Simulation summary

PET-OMat-S (machine-learned potential) run on CuMo₈ in I4/mmm, keeping the TiMo₈ lattice finished: shear modulus (Hill average) = 51.41 GPa, Young's modulus (Hill average) = 142.0 GPa, elastic constant C11 = 269.5 GPa, elastic constant C12 = 171.1 GPa, elastic constant C13 = 142.1 GPa, elastic constant C33 = 347.6 GPa
PBEsol run on CsKPb₂As₂ in P3m1 finished: elastic Debye temperature = 149.7 K
HSE06 run on MnIr₂Al in P4/mmm finished: energy of formation = -0.8 eV/atom
DD-r2SCANH run on C₅H₈O₃S₂ in P2₁/c, 2 GPa finished: calculated band gap = 5.5 eV